First-principles data

Pb substituting for Al in Fe6GaAl (P4/mmm) (1 in 4) was studied in GGA-PBEsol, where its DOS near E$_{F}$ (about ±0.4 eV) equals 0.669 states/eV per atom, its spin polarisation near the Fermi level equals -27.92 %, its total spin moment per cell equals 54.81 μ_B and its largest local magnetic moment (spin contribution) equals 2.363 μ_B.
S$_{2}$Se$_{4}$Zr$_{3}$ (P3m1) was studied in M06-2X, where its computed largest E$_{g}$ near the Fermi energy equals 3.400 eV and its computed E$_{gap}$ (HOMO-LUMO) equals 3.400 eV.
a CdPb$_{3}$S$_{4}$(1 0 0) slab (Imm2) (6.1-Å-thick slab) was studied in HSE12+SOC, where its ionisation energy equals 5.4 eV.
Within GGA-PBEsol, Fe$_{4}$Mo (I4/m) is found to have a speed of sound (shear waves, polycrystal) of 3.300 km/s and a Debye temperature from elastic constants of 482.8 K.
Within GGA-PBEsol, BiFr$_{3}$ (Fm-3m) is found to have an avg. Fermi velocity v$_{F}$ of 2.004 10⁵ m/s.
a Ni$_{2}$Pt$_{2}$W(1 0 0) slab (C2/m) (9.0-Å-thick slab) was studied in r2SCAN meta-GGA, where its specific surface energy equals 3.1 J/m^2.
Within HSE06 hybrid DFT, Cs2PbSn2Te4 (C2/m) is found to have a closest atom–atom distance of 2.850 angstrom.
Neutral interstitial magnesium in ordered MgIn$_{4.5}$Ga$_{0.5}$ (P4/mmm) (24 atoms per supercell) was studied in GGA-PBEsol, where its DOS near E$_{F}$ (about ±0.4 eV) equals 0.386 states/eV per atom.